When a 4-layer stack of InSe in AbbA BccB CaaC AbbA stacking (site order bottom to top, uppercase = anion, symmetric double-gate doping, T_el = 300 K, fixed ions) is calculated with r²SCAN+rVV10 (remark: not checked against measurements), the fraction of free carriers localised on layer 3 from the bottom at a hole concentration of 1×10¹³ cm⁻² is 0.34, the fraction of free carriers localised on layer 4 from the bottom at a hole concentration of 1×10¹³ cm⁻² is 0.16, the fraction of free carriers localised on layer 1 from the bottom at a hole concentration of 0.3×10¹³ cm⁻² is 0.15, the fraction of free carriers localised on layer 2 from the bottom at a hole concentration of 0.3×10¹³ cm⁻² is 0.35, the fraction of free carriers localised on layer 3 from the bottom at a hole concentration of 0.3×10¹³ cm⁻² is 0.35 and the fraction of free carriers localised on layer 4 from the bottom at a hole concentration of 0.3×10¹³ cm⁻² is 0.15. When a 4-layer stack of H-MoTe2 in AbA BcB CaC AbA stacking (site order bottom to top, uppercase = anion, symmetric double-gate doping, T_el = 300 K, fixed ions) is calculated with LDA (remark: not checked against measurements), the fraction of free carriers localised on layer 3 from the bottom at a hole concentration of 1×10¹³ cm⁻² is 0.43, the fraction of free carriers localised on layer 4 from the bottom at a hole concentration of 1×10¹³ cm⁻² is 0.41, the fraction of free carriers localised on layer 1 from the bottom at a hole concentration of 0.3×10¹³ cm⁻² is 0.01, the fraction of free carriers localised on layer 2 from the bottom at a hole concentration of 0.3×10¹³ cm⁻² is 0.09, the fraction of free carriers localised on layer 3 from the bottom at a hole concentration of 0.3×10¹³ cm⁻² is 0.45 and the fraction of free carriers localised on layer 4 from the bottom at a hole concentration of 0.3×10¹³ cm⁻² is 0.44.